When an O atom (bonded to 2 Si at 1.62 to 1.67 Å with an angle of 127°; 2.6 Å from the defect's centre; 4.1 Å into the amorphous SiO2 from the electrode's outer plane) at an O vacancy (3.8 Å into the amorphous SiO2 from the electrode's outer plane) in a stack of Ru(0001)/a-SiO2/Ru(0001) stack with 1.1 extra O atoms per nm² is calculated with LAK ΔSCF on r²SCAN geometries (remark: atoms' shifts narrowly missed their lab check; one small model of the interface; the shift's zero is unsure by a few tenths of an eV), the O 1s CLS vs. the mean BE 3–5.5 Å from the metal in defect-free a-SiO2 is 0.05 eV.

When an O atom (in C13H17HfO4; bonded to 2 O) of the adsorbed product of the step O-Hf(MeCp)2(OMe)* + O3 → O-Hf(MeCp)(OMe)(MeCpO3)* (earlier: Hf(MeCp)2Me(OMe) binds at O-H and loses Me as CH4) on α-cristobalite SiO2(101) slab with single (Q3) silanols at a coverage of 4.9 nm⁻² (coverage 0.61 per nm²) is calculated with HSE06 ΔSCF on r²SCAN+rVV10 geometries (remark: not checked against measurements; the product may have lower forms; less sure, as electrons probably drifted into a level that the hole pulls down), the core-level O 1s binding-energy shift (relative to O bonded to 2 O in gaseous O3) is -7.16 eV.

When an O atom (bonded to 2 Si at 1.61 to 1.62 Å with an angle of 158°; 3.3 Å from the defect's centre; 0.7 Å into the amorphous SiO2 from the interface) at an N dangling bond (backed by two Si) with O in place of the N (charge 0; 1.9 Å into the amorphous SiO2 from the interface) in a stack of nitrided SiO2/Si(001) is calculated with PBEsol ΔSCF on HSE06 geometries (remark: atoms' shifts narrowly missed their lab check; one small model of the interface), the O 1s XPS peak shift toward higher binding energy from the average position inside the amorphous SiO2 before the defect is introduced is -0.80 eV, the initial-state contribution to the O 1s core-level shift relative to the mean line position inside defect-free amorphous SiO2 is -0.04 eV and the screening contribution to the O 1s binding-energy shift with respect to the average inside the a-SiO2 without the defect is -0.76 eV.

When an O atom (neighbours Zn at 1.90 Å (which has 3 O), Zn at 1.92 Å (3 O), Zn at 1.97 Å (4 O), Zn at 2.08 Å (4 O); 2.61 Å from the defect) at an O vacancy (charge +2; the missing O was bonded to 1 Ga and 3 Zn; nearest metals Zn at 2.3 Å, Zn at 2.4 Å, Ga at 2.7 Å, Zn at 2.7 Å and Zn at 3.2 Å) in amorphous gallium zinc oxide with an atomic Ga:Zn ratio of 1:5 is calculated with r²SCAN ΔSCF (remark: not checked against measurements; a learned potential made the glass; without the cell's charged background, about 0.2 eV higher per unit of positive charge), the core-electron binding energy shift ΔCEBE of O 1s from the O mean in the defect-free film is 1.28 eV.

We ran HSE06 ΔSCF on r²SCAN+rVV10 geometries on an O atom (bonded to C, and to Hf of the surface) of intact adsorbed hexafluoroacetylacetone (enol) on hydroxylated (-111) surface of monoclinic HfO2 with 2.3 terminal and 2.3 bridging OH groups per nm² (coverage 0.76 per nm²) (remark: not checked against measurements; at best metastable, as a reacted form is lower; a bond of the surface opens) and found that its core-level O 1s binding-energy shift (relative to O bonded to C in gaseous Hhfac) is -2.16 eV.

When an O atom (bonded to 2 Si at 1.63 to 1.64 Å with an angle of 148°; 5.5 Å into the amorphous SiO2 from the interface at the Si face (0001) of 4H-SiC) in a stack of SiO2 on the polar faces of 4H-SiC is calculated with PBEsol ΔSCF on HSE06 geometries (remark: atoms' shifts narrowly missed their lab check; one small model of the interface), the O 1s core-electron binding energy shift (ΔCEBE), with the a-SiO2 interior average set to zero is 0.10 eV, the initial-state (IS) term of the O 1s core-level shift (CLS) with the mean line inside the amorphous SiO2 taken as zero is 0.18 eV and the final-state contribution to the O 1s core-level shift relative to the mean line inside the amorphous SiO2 is -0.08 eV.

We ran HSE06 ΔSCF on r²SCAN geometries on an O atom (neighbours Ga at 1.81 Å (which has 4 O), Zn at 1.93 Å (5 O), In at 2.20 Å (4 O); 2.78 Å from the defect) at interstitial H (charge -1; as H on metal; nearest metals In at 1.8 Å, In at 2.8 Å, Ga at 3.0 Å, Zn at 3.2 Å and In at 3.3 Å) in amorphous InGaZnO4 of low density (5.24 g/cm³) (remark: not checked against measurements; a learned potential made the glass; usually not the lowest form at this charge; includes a lasting rearrangement of the glass; without the cell's charged background, about 0.2 eV higher per unit of positive charge) and found that its core-electron binding energy shift ΔCEBE of O 1s from the O mean in the defect-free film is -0.51 eV.

When an O atom (bonded to C) of intact adsorbed CO on pristine NiSi(010) in the Pnma setting with b as the smallest lattice parameter (coverage 0.89 per nm²) is calculated with r²SCAN ΔSCF on r²SCAN+rVV10 geometries (remark: not checked against measurements; the thin slab distorts; the surface is metastable, as it has a lower form), the O 1s binding energy shift relative to O bonded to C in gas-phase CO (work function of the adsorbate-free surface added) is -5.15 eV, the O 1s initial-state shift vs. C-bound O in CO(g), adsorbate-free surface work function added is -0.35 eV and the O 1s BE shift due to final-state effects, referenced to O bound to C in CO vapor (WF of the adsorbate-free surface added to the BE) is -4.80 eV.

When a hydroxyl's O at interstitial H (charge -1; with two electrons trapped on metals) in amorphous indium zinc oxide with an atomic In:Zn ratio of 1:2 is calculated with HSE06 ΔSCF on r²SCAN geometries (remark: a learned potential made the glass; without the cell's charged background, about 0.2 eV higher per unit of positive charge; most sites may ionize in a larger cell; some sites include a lasting rearrangement of the glass; most sites are probably less stable than at charge +1), the O 1s ⟨ΔE_b⟩ over 8 sites (zero at the mean O binding energy of the film without defects) is 1.15 eV, the minimum ΔE_B(O 1s) over 8 sites, referenced to the mean for O in the defect-free film is 0.55 eV and the E_b(O 1s, highest of 8 sites) − E_b(O 1s, defect-free film mean) is 2.12 eV.

We ran r²SCAN ΔSCF on r²SCAN+rVV10 geometries on an O atom (in O3Ru; bonded to Ru, and to Rh of the surface; one of 2 alike) of reacted RuO4 (split into O3Ru (on Rh) and O (on Rh)) on Rh(111) (clean surface) (coverage 1.01 per nm²) (remark: not checked against measurements; other products may be lower) and found that its O 1s binding energy shift relative to O bonded to Ru in gas-phase RuO4 (work function of the adsorbate-free surface added) is -4.59 eV, its O 1s initial-state shift vs. Ru-bound O in RuO4(g), adsorbate-free surface work function added is -1.12 eV and its O 1s BE shift due to final-state effects, referenced to O bound to Ru in RuO4 vapor (WF of the adsorbate-free surface added to the BE) is -3.47 eV.

We ran r²SCAN ΔSCF on interstitial O next to interstitial O in monoclinic ZrO2 [P21/c] (charge +2, atom: O with 2 O at 1.46 to 1.50 Å and 2 Zr at 2.31 to 2.55 Å, part of the defect) (remark: such values missed their lab check) and found that its O 1s core-level shift with respect to the site-averaged pristine bulk value is 5.34 eV, its O 1s BE shift due to initial-state effects, relative to the pristine bulk value averaged over O sites is 5.81 eV and its screening contribution to the O 1s binding-energy shift vs. the oxygen site average in the pristine crystal is -0.47 eV.

When an O atom (bonded to 1 Al at 1.74 Å and 3 W at 2.03 to 2.41 Å; 1.2 Å outside the electrode's outer plane) in a stack of W(110)/a-Al2O3/W(110) stack with 6.2 extra O atoms per nm² is calculated with LAK ΔSCF on r²SCAN geometries (remark: atoms' shifts narrowly missed their lab check; one small model of the interface; the stack has a lower, rebuilt form; the shift's zero is unsure by a few tenths of an eV), the O 1s XPS chemical shift referenced to the average binding energy of amorphous Al2O3 sites 3 to 5.5 Å from the metal is -0.75 eV.

We ran r²SCAN ΔSCF on an O atom (neighbours Ga at 1.85 Å (which has 4 O), Ga at 1.92 Å (4 O), Ga at 1.99 Å (4 O); 2.22 Å from the defect) at an O vacancy (charge +2; the missing O was bonded to 4 Ga; nearest metals Ga at 1.9 Å, Ga at 2.1 Å, Ga at 2.2 Å, Ga at 2.4 Å and Ga at 3.6 Å) in amorphous gallium zinc oxide with an atomic Ga:Zn ratio of 5:1 (remark: not checked against measurements; a learned potential made the glass; without the cell's charged background, about 0.2 eV higher per unit of positive charge) and found that its core-electron binding energy shift ΔCEBE of O 1s from the O mean in the defect-free film is 0.95 eV.

We ran r²SCAN ΔSCF on the O atom (of those within 4 Å) whose 1s level changes most at an O vacancy holding one H (charge -1; with two electrons trapped on metals) in amorphous gallium zinc oxide with an atomic Ga:Zn ratio of 1:2 (remark: not checked against measurements; a learned potential made the glass; without the cell's charged background, about 0.2 eV higher per unit of positive charge; some sites may ionize in a larger cell; some sites include a lasting rearrangement of the glass; most sites are probably less stable than at charge +1) and found that its O 1s ⟨ΔE_b⟩ over 5 sites (zero at the mean O binding energy of the film without defects) is -0.21 eV, its minimum ΔE_B(O 1s) over 5 sites, referenced to the mean for O in the defect-free film is -0.80 eV and its E_b(O 1s, highest of 5 sites) − E_b(O 1s, defect-free film mean) is 0.20 eV.

When an O atom (neighbours Ga at 1.92 Å (which has 4 O), In at 2.05 Å (5 O), In at 2.14 Å (6 O)) in amorphous indium gallium oxide with an atomic In:Ga ratio of 1:2 (defect-free, quenched sample 2) is calculated with HSE06 ΔSCF on r²SCAN geometries (remark: not checked against measurements; a learned potential made the glass), the core-electron binding energy shift ΔCEBE of O 1s from the O mean in the defect-free film is -0.64 eV.

We ran r²SCAN ΔSCF on an O atom (of a hydroxyl; neighbours Zn at 1.91 Å (which has 4 O), Zn at 1.95 Å (4 O), Zn at 2.07 Å (4 O); H at 1.017 Å; 1.02 Å from the defect) at interstitial H (charge +1; as a hydroxyl; nearest metals Zn at 2.2 Å, Zn at 2.4 Å, Zn at 2.5 Å, Ga at 2.7 Å and Zn at 2.9 Å) in amorphous gallium zinc oxide with an atomic Ga:Zn ratio of 2:1 (remark: a learned potential made the glass; without the cell's charged background, about 0.2 eV higher per unit of positive charge) and found that its core-electron binding energy shift ΔCEBE of O 1s from the O mean in the defect-free film is 1.23 eV.

When an O atom (bonded to 1 Ti at 2.01 Å and 3 Zr at 2.30 to 2.48 Å; 4.0 Å from the defect's centre; 2.1 Å into the monoclinic ZrO2(010) from the electrode's outer plane) at an O vacancy (2.0 Å into the monoclinic ZrO2(010) from the electrode's outer plane) in a stack of metal-insulator-metal stack of monoclinic (010) ZrO2 with (001) TiN electrodes and an additional oxygen dose of 5.5 × 10¹⁴ atoms/cm² is calculated with r²SCAN ΔSCF (remark: atoms' shifts narrowly missed their lab check; one small model of the interface; includes a wider rearrangement of the stack; atoms move off their sites; the defect has rebonded away from its first site), the O 1s binding energy shift with respect to the same atom without the defect is -0.16 eV.

When an O atom (of a hydroxyl; neighbours Zn at 1.93 Å (which has 4 O), Zn at 2.07 Å (4 O), In at 2.43 Å (5 O); H at 0.979 Å; 0.98 Å from the defect) at interstitial H (charge +1; as a hydroxyl; nearest metals Zn at 2.4 Å, Zn at 2.5 Å, In at 2.8 Å, Ga at 3.0 Å and In at 3.1 Å) in amorphous In-Ga-Zn oxide (In:Ga:Zn = 2:1:2) is calculated with HSE06 ΔSCF on r²SCAN geometries (remark: a learned potential made the glass; without the cell's charged background, about 0.2 eV higher per unit of positive charge), the core-electron binding energy shift ΔCEBE of O 1s from the O mean in the defect-free film is 1.86 eV.

When an O atom (bonded to 4 Hf at 2.13 to 2.26 Å; 3.3 Å from the defect's centre; 5.1 Å into the monoclinic HfO2 from the interface) at interstitial H (charge +1; 4.8 Å into the monoclinic HfO2 from the interface) in a stack of layer of (001)-oriented m-HfO2 with an amorphous SiO2 underlayer is calculated with PBEsol ΔSCF on HSE06 geometries (remark: atoms' shifts narrowly missed their lab check; one small model of the interface), the O 1s binding energy shift with respect to the same atom without the defect is 0.16 eV, the initial-state term of ΔE_B(O 1s) relative to the same atom in the defect-free model is 0.19 eV and the O 1s ΔBE, final-state part (with defect minus without, same atom) is -0.03 eV.

When an O atom (bonded to H and C, and to Al of the surface) of intact adsorbed iPrOH on clean AlN(10-10) surface (coverage 1.08 per nm²) is calculated with HSE06 ΔSCF on r²SCAN+rVV10 geometries (remark: not checked against measurements; at best metastable, as a reacted form is lower), the core-level O 1s binding-energy shift (relative to O bonded to H and C in gaseous iPrOH) is 0.97 eV.

When an O atom (in C4FeO4; bonded to C; one of 4 alike) of reacted Fe(CO)5 (split into C4FeO4 (on Cu) and CO (on Cu)) on Cu(111) (clean surface) (coverage 1.14 per nm²) is calculated with PBEsol ΔSCF on r²SCAN+rVV10 geometries (remark: not checked against measurements; other products may be lower), the O 1s core-electron binding energy (CEBE) shift, with the work function of the surface without adsorbate added, vs. the mean CEBE of the inequivalent O atoms attached to C in an isolated Fe(CO)5 molecule is -3.49 eV.

When an O atom (in a molecule with no bond to the surface; bonded to H and C; accepting an H bond from O, donating an H bond to O) of intact adsorbed acetylacetone (enol) on hydroxylated α-Al2O3(0001) surface with 15.3 bridging OH groups per nm² (coverage 0.73 per nm²) is calculated with r²SCAN ΔSCF on r²SCAN+rVV10 geometries (remark: not checked against measurements), the core-level O 1s binding-energy shift (relative to O bonded to H and C in gaseous Hacac) is -0.70 eV, the initial-state part of the O 1s shift (relative to O bonded to H and C in gaseous Hacac) is 0.19 eV and the final-state (screening) part of the O 1s shift (relative to O bonded to H and C in gaseous Hacac) is -0.89 eV.

When an O atom (bonded to 3 In at 2.05 to 2.16 Å; 2.5 Å from the defect's centre; 2.7 Å into the amorphous In2O3 from the interface) at an O vacancy with added NH (charge +2; 1.3 Å into the amorphous In2O3 from the interface) in a stack of all-amorphous HfO2-on-In2O3 stack is calculated with PBEsol ΔSCF on HSE06 geometries (remark: atoms' shifts narrowly missed their lab check; one small model of the interface; includes a wider rearrangement of the stack), the O 1s binding energy shift with respect to the same atom without the defect is 0.04 eV, the initial-state term of ΔE_B(O 1s) relative to the same atom in the defect-free model is 0.10 eV and the O 1s ΔBE, final-state part (with defect minus without, same atom) is -0.06 eV.

When an O atom (neighbours Ga at 1.82 Å (which has 4 O), Zn at 1.90 Å (4 O), Ga at 1.92 Å (3 O); 3.29 Å from the defect) at an O vacancy holding one H (charge -1; as H on metal; the missing O was bonded to 1 In and 2 Ga; nearest metals Ga at 1.7 Å, In at 1.8 Å, Ga at 2.3 Å, Ga at 3.2 Å and Ga at 3.3 Å) in amorphous mixed oxide of indium, gallium and zinc in the atomic proportions 1:4:1 is calculated with LAK ΔSCF on r²SCAN geometries (remark: not checked against measurements; a learned potential made the glass; metals trap two of the electrons, and in HSE06 such forms are almost never as stable as charge +1; without the cell's charged background, about 0.2 eV higher per unit of positive charge), the core-electron binding energy shift ΔCEBE of O 1s from the O mean in the defect-free film is -0.66 eV.